Calculated properties

We ran r2SCAN on HSE06 geometries on an oxygen monovacancy paired with substitutional zirconium on the hafnium site in baddeleyite-type HfO₂ (charge state +1, total spin 1/2, O site with CN = 3 (avg. O–Hf 2.08 Å), point group ≈ C1) and found that its net spin on all the Hf atoms is 0.37 electrons, its net spin on all the O atoms is 0.34 electrons and its net spin on all the Zr atoms is 0.29 electrons.